Simulation summary

Nb2WMoSe8 (Pmm2) | GFN1-xTB (tight binding) | D(E) averaged from about 0.4 eV below to about 0.4 eV above E<sub>F</sub>: 0.602 states/eV per atom
beta-MoTe<sub>2</sub>, Sb atom occupying a Te lattice site (site 2 of 4), doped with 12.5% antimony | DFT-LDA | D(E) averaged from about 0.4 eV below to about 0.4 eV above E<sub>F</sub>: 0.381 states/eV per atom
TiVS<sub>2</sub>Se<sub>2</sub> (No. 156), Cl atom occupying a S lattice site (next to 3 Ti), doped with 25% chlorine | DFT-LDA | D(E) averaged from about 0.4 eV below to about 0.4 eV above E<sub>F</sub>: 0.645 states/eV per atom | spin polarization near E<sub>F</sub>: -3.22 % | net spin magnetization integrated over the cell: 1.206 μ_B | highest spin moment of any atom: 0.467 μ_B
TaNb<sub>3</sub>N<sub>4</sub> (No. 187), O atom occupying a N lattice site (next to 6 Nb), doped with 25% oxygen | WC | D(E) averaged from about 0.4 eV below to about 0.4 eV above E<sub>F</sub>: 0.372 states/eV per atom
Hf<sub>2</sub>TiN<sub>3</sub> (No. 12), Cl atom occupying a N lattice site (site 2 of 2), site fraction 1/15 | DFT-LDA | D(E) averaged from about 0.4 eV below to about 0.4 eV above E<sub>F</sub>: 0.395 states/eV per atom
Mo<sub>2</sub>CSi (No. 187) | DFT (PBEsol) | D(E) averaged from about 0.4 eV below to about 0.4 eV above E<sub>F</sub>: 0.480 states/eV per atom
W<sub>2</sub>MoCrN<sub>4</sub> (No. 164), O atom occupying a N lattice site (next to 3 Cr and 3 W), doped with 25% oxygen | WC (remark: doubtful) | D(E) averaged from about 0.4 eV below to about 0.4 eV above E<sub>F</sub>: 0.574 states/eV per atom
1T-PtSe<sub>2</sub>, P atom occupying a Se lattice site, doped with 16.7% phosphorus | r2SCAN meta-GGA (remark: doubtful: the average over energy may be far from the value at the Fermi level itself, and can even change the other way) | D(E) averaged from about 0.4 eV below to about 0.4 eV above E<sub>F</sub>: 0.226 states/eV per atom
NbMoS<sub>4</sub> (No. 31) | DFT (PBEsol) | D(E) averaged from about 0.4 eV below to about 0.4 eV above E<sub>F</sub>: 0.593 states/eV per atom
TaWMo<sub>2</sub>S<sub>8</sub> (No. 25), Cl atom occupying a S lattice site (next to 1 Mo and 2 W), site fraction 1/16 | r²SCAN+rVV10 | D(E) averaged from about 0.4 eV below to about 0.4 eV above E<sub>F</sub>: 0.296 states/eV per atom
BaFeO<sub>3</sub> (No. 221) | r2SCAN meta-GGA | D(E) averaged from about 0.4 eV below to about 0.4 eV above E<sub>F</sub>: 0.161 states/eV per atom | spin polarization near E<sub>F</sub>: 36.22 % | Voigt–Reuss–Hill shear modulus: 98.69 GPa | Young's modulus (Voigt–Reuss–Hill average): 245.7 GPa | C11: 254.2 GPa | C12: 113.6 GPa
TaMoN2 (P-6m2), neutral Mo vacancy, 36-atom cell | DFT-LDA | D(E) averaged from about 0.4 eV below to about 0.4 eV above E<sub>F</sub>: 0.211 states/eV per atom
ZrWC (No. 156), neutral antisite Zr on the W sublattice, supercell of 27 atoms | r2SCAN meta-GGA | D(E) averaged from about 0.4 eV below to about 0.4 eV above E<sub>F</sub>: 0.479 states/eV per atom
MoVS<sub>2</sub>Se<sub>2</sub> (No. 156), neutral H in an interstitial position, supercell of 24 atoms | PBE+D3(BJ) | D(E) averaged from about 0.4 eV below to about 0.4 eV above E<sub>F</sub>: 0.235 states/eV per atom | spin polarization near E<sub>F</sub>: -15.30 % | net spin magnetization integrated over the cell: 2.329 μ_B | highest spin moment of any atom: 0.657 μ_B
PtTe<sub>2</sub> (No. 164) | PBE+D3(BJ) (remark: doubtful) | D(E) averaged from about 0.4 eV below to about 0.4 eV above E<sub>F</sub>: 0.388 states/eV per atom
Si<sub>3</sub>C (No. 115), Ga atom occupying a Si lattice site (next to 2 C), +1.2% (001) epitaxial strain, dopant fraction 1/24 | DFT (PBEsol) | D(E) averaged from about 0.4 eV below to about 0.4 eV above E<sub>F</sub>: 0.177 states/eV per atom
P<sub>2</sub>SeS<sub>2</sub> (No. 8) | PBEsol+D3(BJ) (remark: doubtful) | D(E) averaged from about 0.4 eV below to about 0.4 eV above E<sub>F</sub>: 0.097 states/eV per atom
Au3In (Pmmn), Cd substituting for In, 25% Cd | DFT (PBE) | D(E) averaged from about 0.4 eV below to about 0.4 eV above E<sub>F</sub>: 0.313 states/eV per atom
B<sub>13</sub>C<sub>2</sub> (No. 166) | DFT-LDA | D(E) averaged from about 0.4 eV below to about 0.4 eV above E<sub>F</sub>: 0.206 states/eV per atom
NbSi5C6 (P3m1), neutral C vacancy (site 2 of 6), 48-atom cell | DFT (PBE) | D(E) averaged from about 0.4 eV below to about 0.4 eV above E<sub>F</sub>: 0.230 states/eV per atom
PbSiGe<sub>2</sub> (No. 31), Bi atom occupying a Pb lattice site, doped with 25% bismuth | DFT (PBEsol) | D(E) averaged from about 0.4 eV below to about 0.4 eV above E<sub>F</sub>: 0.220 states/eV per atom
Ti<sub>3</sub>WC<sub>2</sub> (No. 46), B atom occupying a C lattice site (next to 4 Ti and 2 W), site fraction 1/8 | DFT (PBE) | D(E) averaged from about 0.4 eV below to about 0.4 eV above E<sub>F</sub>: 0.679 states/eV per atom
V<sub>2</sub>NbC<sub>3</sub> (No. 164) | TPSS | D(E) averaged from about 0.4 eV below to about 0.4 eV above E<sub>F</sub>: 0.520 states/eV per atom
NiS (No. 164) | DFT (PBEsol) | D(E) averaged from about 0.4 eV below to about 0.4 eV above E<sub>F</sub>: 0.700 states/eV per atom